DFT results

formula & space group & method & lowest zone-center optical phonon frequency (negative if imaginary) [cm^-1] \\
\hline
In3AlNP3 & Cm & GFN1-xTB (tight binding) & 44.50 \\
PdRu7Si4 & I-42m & PET-OMat-S (machine-learned potential) & 108.5 \\